Calculated properties

GeMgP2 (space group No. 122) was studied in the study of doping limits (r²SCAN+rVV10, against HSE06's band edges), where its n-type doping limit below the conduction-band bottom equals 0.155 eV and its p-type doping limit above the valence-band top equals 0.38 eV.
Ag2AsCuS4 (space group No. 82) was studied in the study of doping limits (r²SCAN, against HSE06's band edges), where its n-type doping limit below the conduction-band bottom equals 0.524 eV and its p-type doping limit above the valence-band top equals -0.14 eV.
LaN3O3SrTa2 (space group No. 1) was studied in the study of doping limits (r²SCAN+rVV10, against HSE06's band edges), where its n-type doping limit below the conduction-band bottom equals 0.49 eV and its p-type doping limit above the valence-band top equals 1.48 eV.
Within the study of doping limits (r²SCAN, against HSE06's band edges), BeN4Si2Zn (space group No. 82) is found to have a n-type doping limit below the conduction-band bottom of 0.57 eV, a p-type doping limit above the valence-band top of 2.01 eV and a higher doping limit of 2.01 eV.
Cu4S4Ti (space group No. 121) was studied in the study of doping limits (r²SCAN+rVV10, against HSE06's band edges), where its n-type doping limit below the conduction-band bottom equals 0.82 eV and its p-type doping limit above the valence-band top equals -0.07 eV.
CuPt-ordered Ga2AsP (space group R3m) was studied in the study of doping limits (r²SCAN, against HSE06's band edges), where its n-type doping limit below the conduction-band bottom equals 0.01 eV, its p-type doping limit above the valence-band top equals -0.80 eV and its lower doping limit equals -0.80 eV.
Mg3(AsO4)2 (space group R-3m) was studied in the study of doping limits (r²SCAN, against HSE06's band edges), where its n-type doping limit below the conduction-band bottom equals 0.78 eV and its p-type doping limit above the valence-band top equals 2.12 eV.
Within the study of doping limits (r²SCAN, against HSE06's band edges), Tm3Au3Sb4 (space group I-43d) is found to have a n-type doping limit below the conduction-band bottom of -0.02 eV and a p-type doping limit above the valence-band top of -0.22 eV.